Simulation summary

orthorhombic Cr₄V₃W₅ (space group Imm2) | SevenNet-0 (machine-learned potential) | polycrystalline transverse sound velocity: 1.829 km/s | elastic Debye temperature θ_D: 256.6 K
monoclinic CClO₂Sn (space group C2/m) | DFT (PBEsol) | polycrystalline transverse sound velocity: 1.635 km/s | elastic Debye temperature θ_D: 208.9 K